DFT results

[OFR2] orthorhombic SrGe2Se3 (Immm): formation energy = -0.8 eV/atom
[HSE06] rhombohedral GaIrFe6 (R-3m): formation energy = -0.2 eV/atom